Computed values

Formula  System  Method  Remark  Mixing energy relative to isostructural CaBiS2F and BaBiS2F sheets [meV per atom]
BaCa3Bi4S8F4  freestanding sheet  PBE  doubtful: the cell and its end members may not have kept one structure  11.71